DFT results

With r2SCAN+rVV10, we obtain for Bi2O2ICl [P4mm] a ρ of 7.86 g/cm^3, a signed distance to the hull of all other phases (positive above) of 12 meV atom⁻¹ and an E_coh per atom of 3.55 eV per atom.

With r2SCAN+rVV10, we obtain for Pb2ThO4 [I4/mmm] a ρ of 9.60 g/cm^3, a signed distance to the hull of all other phases (positive above) of 35 meV atom⁻¹ and an E_coh per atom of 5.93 eV per atom.

Calculations on Rh2CoGa [P4/mmm] with r2SCAN yield a ρ of 10.55 g/cm^3, a signed distance to the hull of all other phases (positive above) of 43 meV atom⁻¹, an E_coh per atom of 4.96 eV per atom and a N(E_F) of 0.59 per eV per atom.

Calculations on Mg2CoH6 [Fm-3m] with r2SCAN yield a ρ of 2.95 g/cm^3, an E_coh per atom of 2.70 eV per atom and a N(E_F) of 0.12 per eV per atom.

Calculations on Mg3Ni2AuH3 [Pmmm] with PBE yield a ρ of 6.37 g/cm^3, a signed distance to the hull of all other phases (positive above) of 30 meV atom⁻¹, an E_coh per atom of 2.94 eV per atom and a N(E_F) of 0.24 per eV per atom.

With r2SCAN, we obtain for Y2BeO4 [Pnma] a ρ of 4.58 g/cm^3, a signed distance to the hull of all other phases (positive above) of 29 meV atom⁻¹ and an E_coh per atom of 6.93 eV per atom.

With r2SCAN, we obtain for MgNiH2 [P4/mmm] a ρ of 4.19 g/cm^3, a signed distance to the hull of all other phases (positive above) of 58 meV atom⁻¹, an E_coh per atom of 2.96 eV per atom and a N(E_F) of 0.17 per eV per atom.

Calculations on mercury(II) chloride [Pnma] with optB86b-vdW yield a ρ of 5.53 g/cm^3 and a signed distance to the hull of all other phases (positive above) of -88 meV atom⁻¹. In the lab, it shows a density of 5.44 g/cm³.

With r2SCAN, we obtain for Ba4Sn3SiO12 [Im-3m] a ρ of 7.07 g/cm^3 and an E_coh per atom of 5.36 eV per atom.

Calculations on NdCuOTe [P4/nmm] with PBE yield a ρ of 7.24 g/cm^3 and a signed distance to the hull of all other phases (positive above) of 25 meV atom⁻¹.

With HSE06, we obtain for Mg4ScPS4 [P4/nmm] a ρ of 2.81 g/cm^3 and a signed distance to the hull of all other phases (positive above) of 16 meV atom⁻¹.

With r2SCAN, we obtain for CaCuScS3 [Cmcm] a ρ of 3.58 g/cm^3, a signed distance to the hull of all other phases (positive above) of 2 meV atom⁻¹ and an E_coh per atom of 4.96 eV per atom.

With r2SCAN+D4, we obtain for niobium oxide dibromide [Imm2] a ρ of 4.51 g/cm^3 and a signed distance to the hull of all other phases (positive above) of 9 meV atom⁻¹.

Calculations on RbK7ZnSn [R3m] with r2SCAN yield a ρ of 1.40 g/cm^3, a signed distance to the hull of all other phases (positive above) of 33 meV atom⁻¹, an E_coh per atom of 1.21 eV per atom and a N(E_F) of 0.57 per eV per atom.

Calculations on SbBrF2 [Ama2] with r2SCAN+rVV10 yield a ρ of 4.64 g/cm^3, a signed distance to the hull of all other phases (positive above) of 38 meV atom⁻¹ and an E_coh per atom of 3.37 eV per atom.

With r2SCAN, we obtain for Zr3Cu3Sb4 [I-43d] a ρ of 7.97 g/cm^3, a signed distance to the hull of all other phases (positive above) of 209 meV atom⁻¹, an E_coh per atom of 4.20 eV per atom and a N(E_F) of 0.82 per eV per atom.